Calculated properties

Compound; Symmetry; Case; Method; Result
CuAl2-type Ta2Ni; I4/mcm, no. 140; (100)-oriented surface, 9.2 Å film; r²SCAN; "mean NN distance 2.519 Å; geometric slab thickness excluding atomic radii 7.597 Å; separation of the closest pair of atoms 2.421 Å"
AgHgSI; P212121; (010) surface, 7.6 Å film; HSE; "mean NN distance 2.509 Å; geometric slab thickness excluding atomic radii 6.088 Å; separation of the closest pair of atoms 2.343 Å"
Ca2 F2 S1; P-3m1, no. 164; (10-11)-oriented surface, 9.0 Å film; r²SCAN; "mean NN distance 2.303 Å; geometric slab thickness excluding atomic radii 7.712 Å; separation of the closest pair of atoms 2.137 Å"
Sc5 Si2 Te2; -; thin film exposing the (001) face, about 11 Å thick (on the ordered crystal's own axes), with La for the outermost Sc; GGA-PBEsol; "mean NN distance 2.737 Å; thickness t measured between outermost atomic centres 10.38 Å; distance from a substituted site to the nearest host atom in the film 2.841 Å"
Br1 F3 Pd1 Rb2; Amm2, no. 38; (110)-oriented surface, 3.6 Å film; r²SCAN; "mean NN distance 2.241 Å; geometric slab thickness excluding atomic radii 3.268 Å; separation of the closest pair of atoms 1.965 Å"
Co1 Zr4; Ibam, no. 72; (110)-oriented surface, 10.9 Å film; r²SCAN; "mean NN distance 2.631 Å; geometric slab thickness excluding atomic radii 9.777 Å; separation of the closest pair of atoms 2.335 Å"
Ni1 Pt4; I4/m, no. 87; (110)-oriented surface, 8.6 Å film; r²SCAN; "mean NN distance 2.616 Å; geometric slab thickness excluding atomic radii 7.375 Å; separation of the closest pair of atoms 2.576 Å"
Ge1 Pt2 Sn1; Pmmn, no. 59; (100)-oriented surface, 6.0 Å film; r²SCAN; "mean NN distance 2.540 Å; geometric slab thickness excluding atomic radii 4.093 Å; separation of the closest pair of atoms 2.467 Å"
KTaO3; C2/c; (010) surface, 10.6 Å film; HSE; "mean NN distance 1.992 Å; geometric slab thickness excluding atomic radii 10.79 Å; separation of the closest pair of atoms 1.774 Å"
Al7 Ca3 Mg2; C2/m, no. 12; (100)-oriented surface, 4.6 Å film; GGA-PBEsol; "mean NN distance 2.872 Å; geometric slab thickness excluding atomic radii 3.752 Å; separation of the closest pair of atoms 2.721 Å"
In2 Pd1 Sr2; -; thin film exposing the (001) face, about 11 Å thick (on the ordered crystal's own axes), with Al for the outermost In; GGA-PBEsol; "mean NN distance 2.818 Å; thickness t measured between outermost atomic centres 8.215 Å; distance from a substituted site to the nearest host atom in the film 2.439 Å"
Ag2 Se1 Sr1 Te1; P3m1, no. 156; (11-20)-oriented surface, 6.8 Å film; HSE; "mean NN distance 2.772 Å; geometric slab thickness excluding atomic radii 5.113 Å; separation of the closest pair of atoms 2.630 Å"
Ni4 P2 Ti1; P42/mnm, no. 136; (001)-oriented surface, 3.5 Å film; r²SCAN; "mean NN distance 2.249 Å; geometric slab thickness excluding atomic radii 2.001 Å; separation of the closest pair of atoms 2.205 Å"
Al1 Fe4 Si2 V1; R-3m, no. 166; (11-20)-oriented surface, 5.9 Å film; r²SCAN; "mean NN distance 2.359 Å; geometric slab thickness excluding atomic radii 4.199 Å; separation of the closest pair of atoms 2.329 Å"
BiCoO3 (bismuth cobaltate); Pnma, no. 62; (100)-oriented surface, 10.9 Å film; HSE; "mean NN distance 1.961 Å; geometric slab thickness excluding atomic radii 10.03 Å; separation of the closest pair of atoms 1.790 Å"
Ca1 La1 P1 Te1; R3m, no. 160; (11-20)-oriented surface, 10.8 Å film; HSE; "mean NN distance 2.915 Å; geometric slab thickness excluding atomic radii 9.109 Å; separation of the closest pair of atoms 2.754 Å"